Calculated properties

[HSE06+D3(BJ)] F6NO2Os (space group Cmmm), P = 6 GPa (remark: without LO-TO splitting): top optical phonon = 2544 cm-1